Calculated properties

## cubic TiAl3N4 (Pm-3m)
RPA@r2SCAN results
energy of mixing from AlN and TiN in the Fm-3m structure: 168.7 meV/atom